Computed values

When AgMo (Cmme) is calculated with PBEsol, the enthalpy of formation is 0.25 eV atom⁻¹.

When cubic YC6 (Pm-3m, No. 221) is calculated with PET-OMat-S (machine-learned potential), the enthalpy of formation is 1.93 eV atom⁻¹.

When cubic RhCuAl (F-43m, No. 216) is calculated with LDA, the enthalpy of formation is -0.10 eV atom⁻¹.

We ran PBE on tetragonal WMoGe2Si2 (P4/mmm, No. 123) and found that its enthalpy of formation is -0.21 eV atom⁻¹.

When tetragonal ordered Cd0.5Zn0.5S (P-4m2, No. 115) is calculated with BLYP, the enthalpy of formation is -0.83 eV atom⁻¹.

We ran PET-OMat-S (machine-learned potential) on WMoC (R3m) and found that its enthalpy of formation is -0.06 eV atom⁻¹.

We ran PBE on Nb2WCN2 (P3m1) and found that its enthalpy of formation is -0.78 eV atom⁻¹.

When AuCu3-type LaPd3 is calculated with LDA, the enthalpy of formation is -0.78 eV atom⁻¹.

We ran PET-OMAD-S (machine-learned potential) on Ru2P (Fm-3m) and found that its enthalpy of formation is -0.37 eV atom⁻¹.

When tetragonal W2RhAl5 (P4/mmm, No. 123) is calculated with PET-OMat-S (machine-learned potential), the enthalpy of formation is -0.13 eV atom⁻¹.

We ran r2SCAN on tetragonal TiAgCuAl (P4mm, No. 99) and found that its enthalpy of formation is -0.16 eV atom⁻¹.

When cubic CaTl3 (Pm-3m, No. 221) is calculated with PBEsol, the enthalpy of formation is -0.28 eV atom⁻¹.

We ran PBEsol on Hf2Cd (I4/mmm) and found that its enthalpy of formation is -0.11 eV atom⁻¹.

We ran PBEsol on L12 ScPd3 and found that its enthalpy of formation is -0.86 eV atom⁻¹.

When hexagonal TiMoCo6 (P-6m2, No. 187) is calculated with PBE, the enthalpy of formation is -0.13 eV atom⁻¹.

When WGeSi (P4/nmm) is calculated with r2SCAN, the enthalpy of formation is -0.08 eV atom⁻¹.

We ran WC on tetragonal Pb2SnSe2Te (I4/mmm, No. 139) (remark: doubtful: it includes the strain energy of another functional's geometry) and found that its enthalpy of formation is -0.43 eV atom⁻¹.

We ran PBEsol on Ti2HfCN2 (P3m1) and found that its enthalpy of formation is -1.58 eV atom⁻¹.

We ran MS2 on trigonal Rb2PtSi2 (P-3m1, No. 164) (remark: doubtful: it includes the strain energy of another functional's geometry) and found that its enthalpy of formation is 0.16 eV atom⁻¹.

We ran PBEsol on TaGeSi (P4/nmm) and found that its enthalpy of formation is -0.38 eV atom⁻¹.

We ran PET-OMat-S (machine-learned potential) on tetragonal YNi2B2C (I4/mmm, No. 139) and found that its enthalpy of formation is -0.54 eV atom⁻¹.

When Mo3Ni (Pm-3m) is calculated with PET-OMat-S (machine-learned potential), the enthalpy of formation is 0.11 eV atom⁻¹.

When rock-salt SiC (Fm-3m) is calculated with PBE, the enthalpy of formation is 0.48 eV atom⁻¹. In experiments on SiC (phase not stated), the formation enthalpy is -65.3 kJ/mol (298 K, marked uncertain).

We ran r2SCAN on tetragonal ZrRuN (P4/nmm, No. 129) and found that its enthalpy of formation is -0.02 eV atom⁻¹.